K2WMo2ReO12 (R-3m), spin-orbit: if heavy by Ziman's formula (on r2SCAN's electron-phonon coupling, with PBEsol's spin-orbit correction) → phonon-limited TCR at 300 K 0.512 % per K
InS9 (R-3) by HSE06 → magnetic moment 0.0 Bohr magnetons per atom
LiB4 (Immm) by r2SCAN → crystal density 2.37 g/cm3, energy relative to competing phases 549 meV/atom, cohesive energy Ec 4.95 eV atom⁻¹, density of states at the Fermi level 0.19 per eV per atom
Al4GeO8 (P-4m2) by r2SCAN → energy relative to competing phases 27 meV/atom
OsPtAl2 (P4/mmm) by r2SCAN → volume 14 Å^3/atom
MoO3 (Amm2) by an optimally tuned hybrid (PBE-based) → tuned short-range exact-exchange admixture 18.5 %, spread of the Wannier function used for tuning 1.17 Å²
CsGd2CuS4 (Cmcm) by Boltzmann equation in r2SCAN+rVV10 (remark: without scattering by spins) → lattice thermal conductivity anisotropy ratio κ_max/κ_min at 300 K (BTE, r2SCAN) 1.68, κ_lat along the lowest-conductivity axis (T = 300 K, BTE, r²SCAN) 2.82 W/m·K, average lattice thermal conductivity at 300 K (r2SCAN+rVV10) 3.5 W/m·K
MgZr(BO3)2 (R-3) by DD-RSH-CAM with spin-orbit coupling → calculated DD-RSH-CAM minimum direct gap minus fundamental gap 0.12 eV
NbV2 (P6_3/mmc) by r2SCAN → crystal density 7.15 g/cm3, energy relative to competing phases -64 meV/atom, cohesive energy Ec 5.30 eV atom⁻¹, density of states at the Fermi level 0.84 per eV per atom
Cu3AuO2 (R-3m), temperature: 900, bands: hse06, carriers: electrons, doping: 19 by AMSET without the carriers' screening of phonons (r2SCAN's bands fitted to HSE06's, with spin-orbit coupling) → relative contribution of polar optical phonons to electron scattering in the pure crystal at 900 K 61 %, Fröhlich scattering rate for electrons in the pristine material at 900 K 96.1 per ps, Seebeck coefficient calculated with AMSET at 900 K and an electron concentration of 10¹⁹ cm⁻³ -460 uV/K
delafossite CuAlO2 (R-3m), temperature: 300 by r2SCAN → r2SCAN-BTE phonon thermal conductivity at 300 K, maximised over all directions 72.66 W/m·K, κL (avg., isotopically pure, 300 K, r2SCAN-BTE) 62.67 W/m·K, fractional four-phonon contribution to the inverse lifetime of heat-carrying phonons at 300 K from Boltzmann transport theory at the r2SCAN level 10.1 %, phonon mean free path at which the normalized cumulative κL reaches 0.5 (BTE with r2SCAN, T = 300 K) 80.9 nm, κph ∥ c (300 K, BTE, r2SCAN) 72.66 W/m·K [measured: thermal conductivity 3.5 W/(m K) (delafossite, 298 K, bulk material)]
Ti3NbW2C6 (C2/m) by PBEsol → magnetic moment 0.0 Bohr magnetons per atom
K4Sr3Bi(CO3)4SeF3 (Pmm2) by HSE06 with spin-orbit coupling → HSE06 spin-splitting energy ΔE at the CBM 2078 meV, HSE06 linear spin-splitting constant α_CBM 6.79 eV Å, proportion of Rashba-type spin texture at the CB edge calculated with HSE06 0.00 %, valley splitting energy at the top of the valence band with the HSE06 hybrid functional 0.000 meV, direct–fundamental bandgap difference ΔEg in HSE06 with SOC 0.11 eV
Ti2Zn3Al3 (Pmmm) by r2SCAN → crystal density 5.19 g/cm3, energy relative to competing phases -6 meV/atom, cohesive energy Ec 3.47 eV atom⁻¹, density of states at the Fermi level 0.35 per eV per atom
K2Hg2CdS4 (Pbcn), temperature: 300 by r2SCAN+rVV10 → κph ∥ c (300 K, BTE, r2SCAN) 0.66 W/m·K
Na2O (Fm-3m), temperature: 300, grain: 20, mass of: Na, mass: 6.9 by Boltzmann equation in the hybrid HSE06, with Na's mass set to 6.9 → orientationally averaged lattice thermal conductivity κ_lat with boundary scattering in 20 nm grains and a modified mass for one element (HSE06-BTE, T = 300 K) 6.69 W/m·K
Hg9Al2Ge4F24 (P-3) by r2SCAN+D4, from the optical spectrum → Drude plasma frequency 4.75 eV
CaNd3Te4 (I4/mmm) by r2SCAN → spectral width of the transparent region above the lowest plasmon frequency 0.00 eV, hyperbolic bandwidth 0.16 eV, C* (CIE L*C*h) 20, lightness in CIE L*a*b* colour space 38, a* 14, color coordinate b* -14
CaMgO2 (R-3m) by r2SCAN → magnetic moment 0.0 Bohr magnetons per atom
(101)-oriented SiBAs surface (Imm2) by r2SCAN (remark: may be polar) → γ_surf 1.3 J/m^2
BiZr2O2 (I4/mmm) by derived from Eliashberg theory (on r2SCAN's linear response, with PBEsol's spin-orbit correction) → defect-free depairing current density jdp 1 MA/cm²
Ba4Al4SnSi3 (P-6m2) by r2SCAN+rVV10 → ΔEf -0.5 eV atom⁻¹
ThCoSi (P63/mmc), (0001) surface by r2SCAN → γ_surf 1.6 J/m^2
Sc6TeO12 (R-3) by r2SCAN → crystal density 4.54 g/cm3, energy relative to competing phases -23 meV/atom, cohesive energy Ec 6.51 eV atom⁻¹